DFT results

VRuO₄ in Cmmm; hybrid DFT (HSE06); Voigt–Reuss–Hill shear modulus: 119.1 GPa; E_VRH: 312.9 GPa; Hill-averaged Poisson ratio: 0.314; longitudinal sound velocity vl (polycrystalline): 8.497 km s⁻¹; aggregate shear-wave velocity VS: 4.424 km s⁻¹; Debye temperature (elastic): 688.1 K
Ba₂AuO₂Cl in R3̄m; DFT (PBEsol); Voigt–Reuss–Hill shear modulus: 13.97 GPa; E_VRH: 38.13 GPa; c11: 74.16 GPa; c12: 43.29 GPa; c13: 32.61 GPa
Nb2SiP in P4mm; PET-OMat-S (machine-learned potential); Voigt–Reuss–Hill shear modulus: 56.53 GPa; E_VRH: 151.0 GPa; c11: 256.5 GPa; c12: 99.92 GPa; c13: 89.61 GPa; c33: 312.2 GPa
InAl₂Ga₄P₄Sb₃ in Cm; DFT (PBEsol); Voigt–Reuss–Hill shear modulus: 37.00 GPa; E_VRH: 93.37 GPa; largest normal-mode wavenumber at the simulation cell's Brillouin-zone center: 418.4 cm-1; ΔH_mix relative to InGa₆P₄Sb₃ (Cm) and InAl₆P₄Sb₃ (Cm): -8.233 meV atom⁻¹; Hill-averaged Poisson ratio: 0.262; estimated Vickers hardness (empirical correlation): 5.587 GPa
Hf₈Co₂MgAg in I4/mmm; PET-OMat-S (machine-learned potential); Voigt–Reuss–Hill shear modulus: 49.15 GPa; E_VRH: 127.8 GPa; largest normal-mode wavenumber at the simulation cell's Brillouin-zone center: 265.4 cm-1; ΔH_mix relative to Hf₄CoAg (P4/mmm) and Hf₄CoMg (P4/mmm): 0.683 meV atom⁻¹; Hill-averaged Poisson ratio: 0.300; longitudinal sound velocity vl (polycrystalline): 3.809 km s⁻¹
ScSeF in P6₃/mmc; PET-MAD-S 1.6 (machine-learned potential); Voigt–Reuss–Hill shear modulus: 51.58 GPa; E_VRH: 133.0 GPa; c11: 182.9 GPa; c12: 109.1 GPa; c13: 48.75 GPa; c33: 177.1 GPa
GaAl₃P₃N in Amm2; BEEF-vdW; Voigt–Reuss–Hill shear modulus: 26.76 GPa; E_VRH: 72.82 GPa; Hill-averaged Poisson ratio: 0.361; estimated Vickers hardness (empirical correlation): 4.041 GPa; longitudinal sound velocity vl (polycrystalline): 6.479 km s⁻¹; aggregate shear-wave velocity VS: 3.025 km s⁻¹
TlSbBr₆ in C2/m; PET-MAD-S 1.6 (machine-learned potential) (remark: doubtful: it relaxed to a cell whose proportions differ from the given one's by over 8%); Voigt–Reuss–Hill shear modulus: 3.64 GPa; E_VRH: 9.62 GPa; Hill-averaged Poisson ratio: 0.320; longitudinal sound velocity vl (polycrystalline): 1.745 km s⁻¹; aggregate shear-wave velocity VS: 0.898 km s⁻¹; Debye temperature (elastic): 89.85 K
ScZn₃GaS₆ in R3m; MACE-MPA-0 (machine-learned potential); Voigt–Reuss–Hill shear modulus: 26.19 GPa; E_VRH: 68.82 GPa; c11: 102.5 GPa; c12: 45.02 GPa; c13: 40.11 GPa; c33: 99.74 GPa
AuIn₅S₄Se₄ in P4̄2m; PET-OMat-S (machine-learned potential); Voigt–Reuss–Hill shear modulus: 12.70 GPa; E_VRH: 32.74 GPa; c11: 38.08 GPa; c12: 23.40 GPa; c13: 18.65 GPa; c33: 35.84 GPa
B₂NP in P3m1; WC; Voigt–Reuss–Hill shear modulus: 190.9 GPa; E_VRH: 443.6 GPa; c11: 460.2 GPa; c12: 87.16 GPa; c13: 58.10 GPa
YAgPb₂S₄ in P2/m; DFT (LDA); Voigt–Reuss–Hill shear modulus: 29.75 GPa; E_VRH: 78.99 GPa; Hill-averaged Poisson ratio: 0.328; longitudinal sound velocity vl (polycrystalline): 4.093 km s⁻¹; aggregate shear-wave velocity VS: 2.073 km s⁻¹